DFT results

| Compound | Symmetry | Case | Method | Result |
|---|---|---|---|---|
| AuO | I41/a | S substituting for O, 1 in 16 | LDA | calculated maximum bandgap in the neighbourhood of the Fermi energy 0.345 eV; calculated energy gap between occupied and unoccupied states 0.345 eV |
| Ga4In2As5Sb | C2, #5 | Ge atom occupying an As lattice site (GeAs) (site 1 of 3), sublattice concentration 1/10 | HSE06 | calculated maximum bandgap in the neighbourhood of the Fermi energy 0.442 eV; calculated energy gap between occupied and unoccupied states 0.000 eV |
| Ga4NP3 | Pmm2, #25 | Se atom occupying a P lattice site (SeP) (site 2 of 2), sublattice concentration 1/12 | HSE06 | calculated maximum bandgap in the neighbourhood of the Fermi energy 0.696 eV; calculated energy gap between occupied and unoccupied states 0.000 eV |
| AcSCl | F-43m, #216 | Se atom occupying a Cl lattice site (SeCl), sublattice concentration 1/16 | HSE06+SOC | calculated maximum bandgap in the neighbourhood of the Fermi energy 3.425 eV; total spin moment per cell 0.996 Bohr magnetons; largest single-site spin moment (m_max) 0.319 Bohr magnetons; max. abs. orbital moment on a single atom 0.281 Bohr magnetons |